Simulation summary

Q: What does r2SCAN+rVV10 give for NH(CH3)2 adsorbed on clean Nb(110) (molecular adsorption, coverage 0.81 nm⁻²)?
A: The net Bader charge on the adsorbate is -0.04 e and the work function change on adsorption is -0.85 eV.

Q: What does DFT-r2SCAN give for an O atom (bonded to 2 Ga and 1 Zn; 3.13 Å from the defect) at an O vacancy (charge +2; the missing O was bonded to 3 Ga and 1 Zn; nearest metals Zn at 2.3 Å, Ga at 2.4 Å, Ga at 2.5 Å, Ga at 2.6 Å and Ga at 3.2 Å) in gallium zinc oxide (amorphous, 5 Ga per 1 Zn) (remark: not checked against measurements; a learned potential made the glass; includes a lasting rearrangement of the glass; without the cell's charged background, about 0.2 eV higher per unit of positive charge; with the core hole its sign may differ)?
A: The initial-state O 1s binding-energy shift (relative to its element's mean in the defect-free film) is 0.19 eV and the initial-state O 1s binding-energy shift (relative to the same atom without the defect) is 0.29 eV.

Q: What does r2SCAN+rVV10 give for a surface O atom (bonded to 2 Ti, and to Mo of the adsorbate; 1.1 Å below the adsorbate-free surface's top heavy atom) beside the adsorbed product of the step O-H* + MoO2Cl2 → O-MoO2Cl* + HCl on anatase TiO2(001) hydroxylated to 4.7 terminal OH groups/nm² (areal coverage of 0.78 per square nanometer) (remark: the real surface's full reconstruction is left out; the product may have lower forms)?
A: The shortest bond length O-Ti is 2.12 Å, the longest bond length O-Ti is 2.35 Å and the bond length O-Mo (to the adsorbate) is 1.85 Å.

Task: estimate the binary-encounter-Bethe (BEB) theory on G0W0 levels//ωB97X-D3(BJ) result for gaseous CO2 (name: carbon dioxide) (remark: not checked against measurements).
Answer: electron energy at the peak of the ionization cross section 102 eV

Q: What does DFT-PBEsol give for the band of the scissor of NH2 bonded to Si (the higher in wavenumber of 2 such; one mode per cell) at the reacting site before the step N-HfCl(NH2)2* + NH3 → N-Hf(NH2)3* + HCl (earlier: HfCl4 binds at N-H and loses Cl as HCl, then NH3 replaces the grafted group's Cl with NH2, releasing HCl (twice)) on (0001) face of beta-Si3N4 carrying 6.0 NH2 sites and 6.0 NH sites per nm² (in-plane cell area of 1.5 nm²) (remark: such values missed their lab check in r2SCAN+rVV10)?
A: The harmonic wavenumber is 1542 cm-1.

Task: estimate the HSE06 ΔSCF on r2SCAN+rVV10 geometries result for an N atom (in C2H7NOSb; bonded to 2 C and Sb; accepting an H bond from O) of the adsorbed product of the step O-Sb(NMe2)2* + H2O → O-Sb(NMe2)(OH)* + HNMe2 (earlier: Sb(NMe2)3 binds at O-H and loses NMe2 as HNMe2) on α-cristobalite SiO2(101) slab with single (Q3) silanols at a coverage of 4.9 nm⁻² (areal coverage of 0.61 per square nanometer) (remark: its lab check passed, but had no case like this; the product may have lower forms; less sure, as electrons probably drifted into a level that the hole pulls down).
Answer: core-level N 1s binding energy (from the vacuum level of the adsorbate-free surface, calibrated to one measured line) 404.63 eV

Task: estimate the DFT-HSE06 result for the carbon-scandium pair (CO–ScHf) in m-hafnium oxide (charge +1, spin 1, on the O site with 3 Hf at a mean 2.08 Å, about C1 symmetry, nucleus: O with 4 Hf at 2.16 to 2.29 Å, 2.65 Å from the atom with the most spin) (remark: the ground state is unsure).
Answer: isotropic ¹⁷O hyperfine coupling a -5.10 MHz, axial ¹⁷O hyperfine coupling b (A∥ = a + 2b) -2.00 MHz, quadrupole coupling eQVzz/h of ¹⁷O -0.76 MHz, field-gradient asymmetry η 0.17, net spin on the atom (in its Voronoi cell) 0.028 electrons and net s spin on the atom (in its PAW sphere) 0.001 electrons

Task: estimate the ωB97M-V/SMD//B3LYP-D4 result for the third transition state in the aqueous oxidation of the Ge-Si bond of Ge(SiH3)2(OH)-SiH3 (a cluster model of SiGe) by H2O2 with HF (3 further explicit waters, etchant at 1 mol/L, its parts already together, multistep oxidation; at this point: Ge-O forms, O-O breaks and 3 H transfers).
Answer: intrinsic atomic orbital charge on the central Ge 0.00 e, intrinsic atomic orbital charge on the leaving Si 1.09 e and Ge-O Wiberg bond order (forming bond) 0.18

Task: estimate the rev-vdW-DF2 result for the reaction Ir(acac)(CO)2(g) + 27/4 O2(g) → Ir(s) + 7 CO2(g) + 7/2 H2O(g) (acac: acetylacetonate) (remark: this method missed its lab check, putting depositions too far uphill).
Answer: electronic reaction energy -28.60 eV, reaction free energy with each gas at 1 bar (200 °C) -30.00 eV, reaction free energy with each gas at 1 bar (300 °C) -30.31 eV and reaction free energy with each gas at 1 bar (400 °C) -30.63 eV

Q: What does rev-vdW-DF2//r2SCAN+rVV10 give for the reaction Sb(CH3)3(g) → Sb(CH3)2* + CH3* (dissociative adsorption) at neighbouring atoms of two dimers in one row (bare Si and bare Si) on otherwise hydrogen-covered silicon (001)-(2×1) surface (A = 2.36 nm² per surface cell) (remark: not checked against measurements)?
A: The adsorption energy before reaction (negative if bound) is -1.45 eV and the reaction energy (from the separated reactants to the product) is -2.98 eV.

Task: estimate the rev-vdW-DF2 result for an ordered monolayer of the thiol C18H38S (R-SH → RS* + H*, R = octadecyl, H* on a surface anion) on bare hexagonal La2O3(0001) (4.99 molecules per nm², 2 per cell) (remark: not checked against measurements; includes a rearrangement of the surface).
Answer: reaction energy per molecule (from the uncoated surface and the gas, negative if favourable) -1.95 eV and reaction energy per area (from the uncoated surface and the gas, negative if favourable) -9.7 eV/nm²

Task: estimate the PBEsol on HSE06 geometries result for the niobium-hydrogen pair (Nb_Zr–H_i) in m-zirconia (charge -1, spin 1/2, about C1 symmetry, nucleus: Zr with 7 O at 2.07 to 2.27 Å, 3.53 Å from the atom with the most spin) (remark: hardly checked against measurements for such a metal; the isotropic part lacks core polarization).
Answer: axial ⁹¹Zr hyperfine coupling b (A∥ = a + 2b) 0.12 MHz

Q: What does DFT-r2SCAN give for polar orthorhombic Hf0.25Zr0.75O2 (space group 29) with cation-site Ba at 3.12% and compensating O vacancies on 1.56% of the O sublattice (unstressed, disorder represented by a single Zr24Hf7BaO63 quasirandom cell)?
A: The mean static permittivity (at fixed strain) is 25.2, the static permittivity along the long axis a (at fixed strain) is 21.9, the static permittivity along b (at fixed strain) is 26.6 and the static permittivity along the polar axis c (at fixed strain) is 27.2.

Q: What does optB88-vdW//rev-vdW-DF2 give for Ni(acac)2 adsorbed on Ni/Si-terminated NiSi(111) precovered with 5.2 Cl per nm² (1.54 nm² cell, acac: acetylacetonate) (remark: the same calculation in rev-vdW-DF2 missed its lab check on clean surfaces; the layer rearranges into a higher form than its reference, and a lower one may exist; the search may have missed a lower arrangement of the layer)?
A: The adsorption energy (negative if bound) is -1.44 eV and the change in adsorption energy from the clean surface (positive if weaker) is 1.21 eV.

Task: estimate the transition-state theory on r2SCAN+rVV10 result for the reaction Si-Si + H2S → Si-SH + H-Si of one molecule with one Si-Si bond in hydrogenated amorphous silicon carbide (a-SiC:H, 42 at.% H, Si40C44H60 cell) (scission of a representative 2.47 Å Si–Si bond, attacked end attached to 3 C and 1 Si, leaving end to 3 C and 1 Si at 101°, 110° and 119° relative to the scissile bond) (remark: not checked against measurements; the glass is a bond-switching model; no tunnelling or back reaction).
Answer: log10 of the prefactor in s⁻¹ (including the zero-point term, 25 °C) 14.4, log10 of the rate constant in s⁻¹ (once the molecule is beside the bond, 400 °C) 9.4, log10 of the rate per bond in s⁻¹ (in equilibrium with the gas at 1 bar, 400 °C) -15.7, log10 of the prefactor in s⁻¹ (including the zero-point term, 400 °C) 13.7, log10 of the rate constant in s⁻¹ (once the molecule is beside the bond, 900 °C) 11.0 and log10 of the rate per bond in s⁻¹ (in equilibrium with the gas at 1 bar, 900 °C) -6.9

Task: estimate the optB88-vdW//rev-vdW-DF2 result for the reaction 2 NiCp(NO)(g) + 5 [Al(CH3)2Cl]2(g) + 25/2 H2(g) → Ni2Al3(s) + 2 AlCp(g) + 5 Al(CH3)Cl2(g) + 15 CH4(g) + 2 NH3(g) + 2 H2O(g) (remark: this method missed its lab check, putting depositions too far uphill).
Answer: electronic reaction energy -9.85 eV, reaction free energy with each gas at 1 bar (200 °C) -12.34 eV, reaction free energy with each gas at 1 bar (300 °C) -13.20 eV and reaction free energy with each gas at 1 bar (400 °C) -14.00 eV

Q: What does DFT-r2SCAN give for an O atom (bonded to 3 Ga; to 4 Ga without the defect; 3.66 Å from the defect) at an O vacancy holding two H (charge +2; as one H on metal and a hydroxyl; the missing O was bonded to 1 In, 1 Ga and 1 Zn; nearest metals Ga at 2.0 Å, In at 2.2 Å, Zn at 2.2 Å, Ga at 3.2 Å and Ga at 3.8 Å) in In-Ga-Zn oxide (amorphous, 1:4:1 metal atomic ratio) (remark: not checked against measurements; a learned potential made the glass; without the cell's charged background, about 0.2 eV higher per unit of positive charge; with the core hole its sign may differ)?
A: The initial-state O 1s binding-energy shift (relative to its element's mean in the defect-free film) is 0.58 eV and the initial-state O 1s binding-energy shift (relative to the same atom without the defect) is 0.28 eV.

Task: estimate the rev-vdW-DF2 result for the reaction AlH(CH3)2* → Al(CH3)2* + H* on Al-terminated γ-TiAl(110) precovered with 8.8 Cl per nm² (in-plane cell area 1.37 nm²) (remark: this method missed its lab check on clean surfaces' barriers; the layer has a lower arrangement that the search missed; the surface itself rearranges; counts from the reactant's rearranged layer; the top may be too high, as its layer is in a higher form than the reactant's; the search may have missed a lower arrangement of the layer; may include a further rebuilding of the surface; the layer is metastable; it binds differently on the clean surface).
Answer: energy of the transition state less that on the clean surface, both relative to the gas 0.66 eV

Task: estimate the rev-vdW-DF2 result for the reaction H2* + Cl* → HCl* + H* on Ni-terminated δ-Ni2Si(100) (axes b < a < c) precovered with 5.7 Cl per nm² (1.05 nm² cell).
Answer: H-H distance in the transition state (breaking bond) 1.17 Å, H-Cl distance in the transition state (forming bond) 1.53 Å, magnitude of the transition state's imaginary frequency (rigid slab) 826 cm-1, net Bader charge on the adsorbate in the transition state -0.34 e and zero-point correction to the forward barrier -0.13 eV

Q: What does (RPA+rSE)@PBEsol//r2SCAN+rVV10 give for the reaction 1/2 Br2(g) → Br(surface) on initially bare InP(110), after adsorbing 16.3 Br per nm² (1.47 nm² cell) (remark: r2SCAN+rVV10 missed its lab check on metals; a lower structure may exist; a rebuilt layer, which a real surface needn't reach)?
A: The mean reaction energy (from zero up to this coverage) is -1.27 eV.

Q: What does DFT-PBEsol give for rs-AlN with 16.7 cation% Ca and 16.7 cation% Ge (unstressed, disorder represented by a single Al32Ca8Ge8N48 quasirandom cell) (remark: the same calculation in r2SCAN+rVV10 missed its lab check)?
A: The energy relative to the wurtzite phase is 332.4 meV per formula unit.

Q: What does optB86b-vdW give for a bilayer of α-In2Se3-type Al2Te3 (fourfold side down) midway between AbBcA BaAcB and AbBcA CbBaC stacking (sites lettered from the bottom, anions in capitals) (remark: not checked against measurements; rough, as the gap is nearly or fully closed)?
A: The electrostatic potential step (vacuum above minus below) is -2105.9 mV.

Task: estimate the HSE06-D3(BJ)//r2SCAN+rVV10 result for the etch step (*Ge)(*Si)(*SiH)GeH + H2O(g) → (*Si)(*SiH)GeH(OH) + *GeH (H2O breaking the Ge-Ge back bond) on (100) surface of Si0.5Ge0.5 in the 2×1 reconstruction with one H at each end of every dimer (reacting Ge (pre-reaction bonds Ge–H 1.54, Ge–Si 2.40/2.46, Ge–Ge 2.44 Å), 2.44 Å bond broken, 1.22 nm² slab cell) (remark: its k-points omit Γ, so the gap may be too wide; one random arrangement of the alloy).
Answer: calculated gap of the thin slab with its surface states (before the step) 2.07 eV, highest occupied level of the slab (before the step, relative to vacuum) -5.26 eV, lowest unoccupied level of the slab (before the step, relative to vacuum) -3.19 eV, calculated gap of the thin slab with its surface states (at the transition state) 1.90 eV and calculated gap of the thin slab with its surface states (with the products adsorbed) 2.17 eV

Task: estimate the r2SCAN+rVV10 result for a single HF molecule on ideal (defect-free) free-standing 2D InSe monolayer (at the transition state for permeation) (remark: bonds of the sheet break open; the molecule splits and forms again on the way).
Answer: distance of its centre of mass from the sheet's mid-plane 2.76 Å, angle between the line from the molecule's F to its H and the normal that points away from the sheet 71 degrees, Bader charge of the molecule -0.30 e, shortest distance from the molecule's H to the sheet's Se 1.66 Å, shortest distance from the molecule's F to the sheet's In 2.16 Å and F-H bond length in the molecule 1.142 Å

Q: What does HISS give for substitutional F on the O site in amorphous In-Ga-O (In:Ga = 1:5) (at an O site with original Ga–O bond lengths of 1.87, 1.91 and 1.92 Å) (remark: a learned potential made the glass; not checked against measurements; one site in one model; includes a lasting rearrangement of the glass)?
A: The Fermi level, counted upwards from the conduction band minimum, at which the ion takes two electrons and parts into a neutral O vacancy and a distant ion (charge +1) is 0.00 eV.

Task: estimate the DFT-r2SCAN result for V_O–F complex near the a-HfO2/a-Al2O3 interface (0.9 Å deep in a-HfO2, measured from interface 1) (remark: one site in one model; the defect moves or rebonds away from this site; a lower structure may be missing; not checked against measurements).
Answer: binding energy (positive if bound) relative to interstitial F 5.2 Å into the amorphous HfO2 (Fermi level at the VBM of amorphous HfO2) 0.83 eV and binding energy (positive if bound) relative to interstitial F 5.2 Å into the amorphous HfO2 (Fermi level at mid-gap of amorphous HfO2) 0.83 eV

Task: estimate the HISS result for interstitial H in amorphous In-Ga-Zn oxide (In:Ga:Zn = 1:1:4) (156-atom sample no. 6, Fermi level at the conduction band minimum, against ½H2) (remark: a learned potential made the glass; not checked against measurements).
Answer: formation energy at the most stable site (charge -1, as a hydroxyl beside two trapped electrons) 0.25 eV

Task: estimate the DD-PBE0 on HSE06 geometries result for the tin-zinc pair (SnGa–ZnGa) in monoclinic gallium oxide (charge +1, spin 1/2, on the Ga site with 4 O at a mean 1.84 Å and the Ga site with 6 O at a mean 2.00 Å, about Cs symmetry, nucleus: Sn with 6 O at 2.01 to 2.10 Å, part of the defect, 3.73 Å from the atom with the most spin).
Answer: net spin on the atom (in its Voronoi cell) 0.000 electrons

Task: estimate the DFT-r2SCAN result for an O atom (bonded to 3 In and 1 Ga; 3.23 Å from the defect) at an O vacancy holding one H (charge +1; as H on metal; the missing O was bonded to 4 In; nearest metals In at 2.2 Å, In at 2.3 Å, In at 2.3 Å, In at 2.4 Å and In at 3.6 Å) in indium gallium oxide (amorphous, 3 In per 1 Ga) (remark: not checked against measurements; a learned potential made the glass; without the cell's charged background, about 0.2 eV higher per unit of positive charge; with the core hole its sign may differ).
Answer: initial-state O 1s binding-energy shift (relative to its element's mean in the defect-free film) 0.21 eV and initial-state O 1s binding-energy shift (relative to the same atom without the defect) -0.02 eV

Q: What does LDA on r2SCAN+rVV10 geometries give for a T-phase (P4mm) PbZr0.5Ti0.5O3 (001) layer between two grounded Pd (001) contacts (16 cation planes thick, ending in (Zr,Ti)O2 below and PbO above, ordered alloy, fcc Pd strained to fit the film, single domain, at the top electrode) (remark: the same calculation in r2SCAN+rVV10 missed its lab check; sensitive to the k-mesh; sensitive to spin; an interface reacted; includes any change in the interface's bonding)?
A: The change in the electron barrier on polarization switching (pointing away from the electrode minus toward it) is -0.24 eV.

Task: estimate the DFT-PBEsol result for CuZn [Pm-3m, No. 221] (sheared along [1-11] on (110), cell otherwise free to relax) (remark: the same calculation in r2SCAN missed its lab check; so low a stress is rough, and there may be a later peak).
Answer: ideal shear strength (first peak of the true stress) 0.48 GPa

Q: What does DFT-r2SCAN give for osmium substituting for gallium (OsGa) in gallium arsenide (net magnetization 0 μB (q = +1), 1 μB (q = 0)) (remark: such barriers missed their lab check, and real ones can be far lower)?
A: The Marcus capture barrier (electron capture at charge +1) is 0.09 eV, the classical capture barrier from the configuration-coordinate curves (hole capture at charge 0) is 0.47 eV and the Marcus capture barrier (hole capture at charge 0) is 0.41 eV.